Computed values

Within r²SCAN + SOC, conduction-band electrons in NaCu2NbS4 (sodium copper niobium sulfide) (No. 40) is found to have a maximum S²σ/τ at 300 K of 11 ×10¹⁰ W/(m K² s), a maximum S²σ/τ at 600 K of 19 ×10¹⁰ W/(m K² s) and a maximum S²σ/τ at 900 K of 20 ×10¹⁰ W/(m K² s).
Within HSE06 + SOC, holes in Be2(BO3)(OH)·H2O (No. 1) is found to have a maximum S²σ/τ at 300 K of 17 ×10¹⁰ W/(m K² s), a maximum S²σ/τ at 600 K of 19 ×10¹⁰ W/(m K² s) and a maximum S²σ/τ at 900 K of 17 ×10¹⁰ W/(m K² s).
Holes in Sn4GeTe5 (I4) was studied in HSE06 + SOC, where its peak relaxation-time-normalized power factor at 300 K with S at least 100 μV K⁻¹ in absolute value equals 18 ×10¹⁰ W/(m K² s).
Within r²SCAN + SOC, conduction-band electrons in SrSi7N10 (No. 7) is found to have a maximum S²σ/τ at 300 K of 2.8 ×10¹⁰ W/(m K² s), a maximum S²σ/τ at 600 K of 7.2 ×10¹⁰ W/(m K² s) and a maximum S²σ/τ at 900 K of 13 ×10¹⁰ W/(m K² s).